Simulation summary

Q: What does rVV10 give for monoclinic ordered Hf$_{0.5}$Ti$_{0.5}$Se$_{2}$ in P2/m (+2% biaxial strain in the (100) plane, other dimensions held) (remark: without LO-TO splitting)?
A: The highest optical phonon frequency at Γ is 239 cm-1.

Q: What does vdW-DF-cx give for tetragonal SrMg$_{2}$Sn$_{2}$ in I4/mmm (remark: without LO-TO splitting)?
A: The highest optical phonon frequency at Γ is 265 cm-1.

Task: estimate the SevenNet-l3i5 (machine-learned potential) result for rhombohedral SrGa$_{2}$B$_{2}$O$_{7}$ in R32 (remark: without LO-TO splitting).
Answer: highest optical phonon frequency at Γ 1199 cm-1

Task: estimate the PBEsol result for tetragonal VIr$_{2}$Zn in P4/mmm (-2% biaxial strain in the (001) plane) (remark: without LO-TO splitting).
Answer: highest optical phonon frequency at Γ 291 cm-1

Q: What does PET-OMat-S (machine-learned potential) give for rhombohedral Sr$_{2}$Au$_{3}$Ge in R$\bar{3}$m (remark: without LO-TO splitting)?
A: The highest optical phonon frequency at Γ is 137 cm-1.

Task: estimate the HSE06 result for rhombohedral Lu$_{2}$Se$_{3}$ (lutetium(III) selenide) in R$\bar{3}$c (remark: without LO-TO splitting).
Answer: highest optical phonon frequency at Γ 201 cm-1

Q: What does r2SCAN give for NaLi2AgI4 in I-42m (-4.5% uniaxial strain along [110], other dimensions held) (remark: without LO-TO splitting)?
A: The highest optical phonon frequency at Γ is 301 cm-1.

Q: What does PBEsol give for orthorhombic ordered Cd$_{0.75}$Zn$_{0.25}$S in Amm2 (remark: without LO-TO splitting)?
A: The highest optical phonon frequency at Γ is 308 cm-1.

Task: estimate the PET-OMat-S (machine-learned potential) result for BeZnGe2As4 in I-4 (remark: without LO-TO splitting).
Answer: highest optical phonon frequency at Γ 501 cm-1

Q: What does HSE06 give for monoclinic V$_{3}$IrPt$_{2}$ in C2/m (remark: without LO-TO splitting)?
A: The highest optical phonon frequency at Γ is 266 cm-1.

Task: estimate the PET-OMat-S (machine-learned potential) result for tetragonal GaAsO$_{4}$ (gallium arsenate) in I$\bar{4}$ (remark: without LO-TO splitting).
Answer: highest optical phonon frequency at Γ 859 cm-1

Q: What does PBEsol give for rhombohedral Mg$_{3}$BeSTe$_{3}$ in R3m (remark: without LO-TO splitting)?
A: The highest optical phonon frequency at Γ is 439 cm-1.

Q: What does r2SCAN give for tetragonal Ba$_{3}$Hf$_{2}$O$_{7}$ in I4/mmm (+0.75% biaxial strain in the (100) plane) (remark: without LO-TO splitting)?
A: The highest optical phonon frequency at Γ is 656 cm-1.

Q: What does EAM (force field) give for hexagonal PtAg in P$\bar{6}$m2 (remark: without LO-TO splitting)?
A: The highest optical phonon frequency at Γ is 176 cm-1.

Q: What does SevenNet-0 (machine-learned potential) give for trigonal Rh$_{2}$Ga$_{2}$Ge in P$\bar{3}$m1 (remark: without LO-TO splitting)?
A: The highest optical phonon frequency at Γ is 204 cm-1.

Task: estimate the BEEF-vdW result for trigonal RuPt$_{2}$ in P$\bar{3}$m1 (remark: without LO-TO splitting).
Answer: highest optical phonon frequency at Γ 196 cm-1